[PET-OMAD-S (machine-learned potential)] lanthanum platinum germanide (La2Pt2Ge3) in No. 11, Y_La (9-fold site), 1 in 8: substitution energy E_sub = 0.38 eV
[r2SCAN] nickel hafnium germanide (Ni6HfGe4) in No. 187, Fe_Ni (11-fold site), 1 in 18 (remark: doubtful: a missing or small moment may come from starting with too little spin, or none): substitution energy E_sub = 0.92 eV
[r2SCAN+D3(BJ)] MoReS2Te2 in P3m1, Bi substituting for Re (site 1 of 2), 1 in 6: substitution energy E_sub = 1.10 eV
[r2SCAN] BaPdAg in P-6m2, Cd substituting for Ag, 1 in 12: substitution energy E_sub = -0.37 eV
[PET-OMat-S (machine-learned potential)] B1 neptunium monotelluride, Br_Te, 1 in 16: substitution energy E_sub = 0.45 eV
[r2SCAN] intermetallic TiPt12Sn3 in No. 123, Ga_Sn (site 1 of 2), 1 in 6: substitution energy E_sub = -0.41 eV
[GAM] CN2Nb2V in No. 156, F_C (6-fold site), 1 in 8 (remark: doubtful: it includes the strain energy of another functional's geometry): substitution energy E_sub = -1.43 eV
[PET-MAD-S 1.6 (machine-learned potential)] Ag2Ga2Se3Te in C2, Sn substituting for Ga, 1 in 8: substitution energy E_sub = 1.20 eV
[rVV10] Hf4S3Se5 in P3m1, Te substituting for Se (site 4 of 5), 1 in 20: substitution energy E_sub = 0.91 eV
[r2SCAN] A15 IrNb3, Na_Nb, 1 in 24 (remark: doubtful): substitution energy E_sub = 3.22 eV
[PBEsol] C2Mo3N3Ta2 in No. 156, Cr_Mo (site 1 of 3), 1 in 12: substitution energy E_sub = 0.44 eV
[r2SCAN] intermetallic YPd5Ga in No. 123, Cd_Ga, 1 in 4: substitution energy E_sub = 1.89 eV